Q: What does DFT-HSE06 give for AuBa2O4 (I4/mmm)?
A: The bulk modulus is 107 GPa.

Task: estimate the DFT-PBEsol result for V5Cu (Cmmm).
Answer: bulk modulus 193 GPa

Task: estimate the DFT-PBEsol result for ordered Sc0.5Ga0.5N (P4/nmm).
Answer: bulk modulus 212 GPa

Q: What does rVV10 give for MoS4Zr (Pm)?
A: The bulk modulus is 50 GPa.

Task: estimate the PET-OMat-S (machine-learned potential) result for MoNiPtTi (Pmmm).
Answer: bulk modulus 197 GPa

Task: estimate the DFT-HSE06 result for MgZnSe2 (R-3m).
Answer: bulk modulus 72 GPa

Task: estimate the PET-OMat-S (machine-learned potential) result for MoPbSn (Ima2).
Answer: bulk modulus 99 GPa

Q: What does EAM (force field) give for AuMgPdZr (F-43m)?
A: The bulk modulus is 130 GPa.

Task: estimate the DFT-PBEsol result for Cl2F4Rb2Zr (C2/m).
Answer: bulk modulus 16 GPa

Q: What does DFT-PBEsol give for In2NiPd (P4/mmm)?
A: The bulk modulus is 139 GPa.

Task: estimate the AM05 result for Cs3TeO4H (P-43m).
Answer: bulk modulus 16 GPa

Task: estimate the DFT-PBEsol result for La2InAl (P4/mmm).
Answer: bulk modulus 54 GPa